Simulation summary

- intermetallic ScTiCo2 in P4/mmm: r2SCAN meta-GGA number of 3d electrons per scandium atom in filled states 2.1, mean energy of the filled scandium 3d states measured from the Fermi level -2.15 eV, number of 3d electrons per titanium atom in filled states 2.9, mean energy of the filled titanium 3d states measured from the Fermi level -2.03 eV, number of 3d electrons per cobalt atom in filled states 7.8, mean energy of the filled cobalt 3d states measured from the Fermi level -2.18 eV
- Ag2InAl in P4/mmm: r2SCAN meta-GGA abs. cross section per particle volume (small sphere in water, 400–700 nm) 12 μm²/μm³, abs. cross section per particle volume (small sphere in water, 700–1350 nm) 2.2 μm²/μm³
- Rb2ZnH4 in Pnma: r2SCAN meta-GGA shear modulus μ 11.4 GPa, Young's modulus 27.9 GPa, Poisson's ratio 0.23, theoretical density 3.10 g/cm³, bulk modulus 17.1 GPa, universal anisotropy index A^U 0.07
- langbeinite-type Rb2Mn2(SO4)3: r2SCAN+U shifted to the HSE06 gap RI (long-wavelength limit) 1.61, ion-clamped dielectric constant 2.60, index of refraction at 589 nm 1.63, constringence 73, energy at which direct absorption first reaches 1 per micrometre 6.57 eV, calculated absorption onset relative to the band gap 0.33 eV; vs experiment: refractive index 1.6 (at 450-650 nm)